formula, space group, case, theory, result, measured
tetragonal intermetallic NiAu3, "P4/mmm, tetragonal", (102) face, r²SCAN+rVV10, surface formation energy 1.43 J/m², -
chalcopyrite CdSnP2, I-42d, -, Boltzmann equation in r²SCAN+rVV10, "off-diagonal fraction κ_OD/κ_L at 300 K (BTE, r2SCAN) 0.61 %; max/min LTC anisotropy at 300 K (DFT-r2SCAN + BTE) 1.01; 300 K lattice thermal conductivity (LTC) in the lowest-κ direction from r2SCAN Boltzmann transport calculations 16.68 W m⁻¹ K⁻¹; mean relative phonon linewidth at 300 K (BTE, r2SCAN) 0.48 %; average κ_L at 300 K (BTE, r2SCAN) 16.71 W m⁻¹ K⁻¹; direction-averaged lattice thermal conductivity κ_L for 20 nm grains at 300 K from dispersion-corrected r2SCAN 2.59 W m⁻¹ K⁻¹", "thermal conductivity = 14 W/(m K) (chalcopyrite, 300 K)"
hexagonal V3AlC2 (vanadium aluminum carbide), "P6_3/mmc, hexagonal", -, r²SCAN with the coupling to phonons, "electronic heat capacity coefficient calculated with r2SCAN, after any correction for spin-orbit interaction 8.26 mJ/(mol K²)", -
orthorhombic BaCdO2 (barium cadmium oxide), "Pnma, orthorhombic", -, r²SCANh, calculated energy gap 2.20 eV, -